DFT results

Task: estimate the DFT-r2SCAN result for a (11-20) slab of V2CGe MAX phase (4.5 Å film).
Answer: mean distance to the nearest neighbour 2.101 Å, distance between the film's outermost nuclei 3.331 Å and shortest distance between two atoms 1.920 Å

Task: estimate the DFT-PBEsol result for MgGeO3 ilmenite.
Answer: hole mass (harmonic mean over directions) 1.972 m_e

Task: estimate the DFT-HSE06 result for MnCo2Al (Fm-3m).
Answer: density of states within about 0.4 eV of the Fermi level 0.648 states/eV per atom, spin polarisation near the Fermi level -48.94 % and largest spin moment on one atom 3.459 μB

Task: estimate the r2SCAN+D3(BJ) result for an isolated sheet of rhombohedral ScI3 (R-3) (2 layers).
Answer: cleavage energy 0.21 J/m²

Task: estimate the DFT-r2SCAN result for a neutral C vacancy (V_C) (site 2 of 3) in triclinic Ti5TaC5 (P-1) (33-atom cell) (remark: doubtful: the average over energy may be far from the value at the Fermi level itself, and can even change the other way).
Answer: density of states within about 0.4 eV of the Fermi level 0.390 states/eV per atom

Q: What does DFT-r2SCAN give for a neutral H interstitial defect (H_i) in tetragonal La2Ni3AuAs4 (P-4m2) (30-atom cell, from the pure elements)?
A: The defect formation energy is 0.28 eV.

Q: What does DFT (LDA) give for a substitutional Ir impurity at the Cu site (Ir_Cu) in tetragonal CuPN2 (I-42d) (1 in 10) (remark: doubtful: it includes the strain energy of another functional's geometry)?
A: The substitution energy is 3.63 eV.

Q: What does DFT-PBEsol give for IrBiSb (P21/c)?
A: The volume is 23.3 Å³ per atom.